## ZnMn3O6 [R3]
r2SCAN+U results
theoretical density: 5.40 g/cm3
decomposition energy ΔE<sub>d</sub> (compound minus competing phases): 26 meV per atom

## Nb<sub>3</sub>S<sub>5</sub> [Cm]
PBE results
theoretical density: 4.78 g/cm3
decomposition energy ΔE<sub>d</sub> (compound minus competing phases): 67 meV per atom
crystal binding energy relative to isolated atoms: 5.63 eV per atom
DOS at the Fermi level: 0.42 per eV per atom

## rutile TiO2 [P42/mnm]
r²SCAN results
theoretical density: 4.25 g/cm3
crystal binding energy relative to isolated atoms: 6.77 eV per atom
experimental value: density = 4.24 g/cm³ (rutile, specific gravity of mineral), cohesive energy = 6.6 eV per atom (rutile)

## SrOs<sub>3</sub>Ir<sub>3</sub>As<sub>4</sub> [P-6m2]
PBE results
theoretical density: 14.27 g/cm3
crystal binding energy relative to isolated atoms: 5.63 eV per atom
DOS at the Fermi level: 0.29 per eV per atom